Computed values

At the r2SCAN level, orthorhombic GaNi<sub>2</sub>Gd [No. 62] shows a bulk modulus of 111 GPa.
According to r2SCAN+rVV10, cubic AlCuCa<sub>2</sub> [No. 225] has a bulk modulus of 42 GPa.
According to r2SCAN, orthorhombic GaFeMn<sub>14</sub> [No. 65] has a bulk modulus of 86 GPa.
According to r2SCAN+rVV10, orthorhombic Nb<sub>2</sub>HfC<sub>2</sub> [No. 71] has a bulk modulus of 219 GPa.
At the r2SCAN level, rhombohedral NiFe<sub>4</sub> [No. 166] shows a bulk modulus of 180 GPa. Experiment gives Fe0.8Ni0.2 (alloy, ε (hcp), P63/mmc) a bulk modulus of 171.8 GPa (high-pressure phase, extrapolated to zero pressure, diamond-anvil XRD).
At the PBEsol level, GaV<sub>2</sub>N MAX phase shows a bulk modulus of 190 GPa.
At the r2SCAN level, monoclinic BeTi<sub>2</sub>Si<sub>2</sub> [No. 12] shows a bulk modulus of 150 GPa.
According to r2SCAN, trigonal AlMn<sub>8</sub>Zr<sub>3</sub> [No. 156] has a bulk modulus of 77 GPa.